First-principles data

| formula | case | theory | remark | result |
|---|---|---|---|---|
| α-cristobalite SiO2(101) with 4.9 Q3 silanols (single Si-OH) per nm² | reaction O-Sn(NMe2)3* → O-Sn(NMe2)(NMeCH2)* + HNMe2 (hydrogen transfer between ligands; following O-H* + Sn(NMe2)4 → O-Sn(NMe2)3* + HNMe2; the grafted Sn is bonded to one O of the surface), 1.63 nm² supercell | r2SCAN+rVV10 | - | zero-point correction to the activation barrier -0.09 eV |
| a-InGaZnO4 model prepared by cooling at 270 K/ps | Ga atom (neighbours O at 1.82, 1.87 and 1.91 Å; H at 1.55 Å; nearest metal Ga at 3.12 Å; 1.55 Å from the defect) at an O vacancy holding one H (charge -1; as H on metal; the missing O was bonded to 1 In, 1 Ga and 2 Zn; nearest metals Ga at 1.9 Å, Zn at 2.4 Å, Zn at 2.5 Å, In at 2.9 Å and Ga at 3.4 Å) | HSE06 on r2SCAN geometries | such values missed their lab check; a learned potential made the glass; it may ionize in a larger cell; metals trap two of the electrons, and in HSE06 such forms are almost never as stable as charge +1; the sign means little, as η is near 1 | NQCC C_Q for Ga-71 -24.8 MHz; asymmetry parameter of the nuclear quadrupole interaction 0.99 |